Computed values

Within r²SCAN, RbScGeBr3Cl3 (space group P1) is found to have a density of 2.997 g/cc, a mean nearest-neighbor separation of 2.648 angstrom, a unit-cell edge length a of 6.896 angstrom, a b-axis length of 6.911 angstrom, a lattice constant c of 7.365 angstrom and an average distance d_avg from Cl to the 2 nearest atoms of 2.588 angstrom. Within r²SCAN, Cd3S2Te (space group P63mc, No. 186) is found to have a density of 5.150 g/cc, a mean nearest-neighbor separation of 2.588 angstrom, a unit-cell edge length a of 4.310 angstrom, a lattice constant c of 21.21 angstrom and a mean distance d_avg of the 4 nearest atoms from the Cd site of 2.649 angstrom. CsHgZn3As3 (space group Pmm2) was studied in r²SCAN, where its density equals 6.343 g/cc, its mean nearest-neighbor separation equals 2.715 angstrom, its unit-cell edge length a equals 4.245 angstrom, its b-axis length equals 4.347 angstrom, its lattice constant c equals 10.70 angstrom and its mean distance d_avg of the 9 nearest atoms from the Hg site equals 2.927 angstrom. Within r²SCAN, LaPdSn (space group P-6m2) is found to have a density of 7.965 g/cc, a mean nearest-neighbor separation of 2.941 angstrom, a unit-cell edge length a of 4.730 angstrom, a lattice constant c of 3.917 angstrom and a mean distance d_avg of the 3 nearest atoms from the Sn site of 2.731 angstrom.